DFT results

Crystal & Symmetry & Method & Volume [Å³/atom] \\
\hline
hexagonal Ga$_6$Ag$_2$Mg & P6/mmm & r2SCAN meta-GGA & 17.8 \\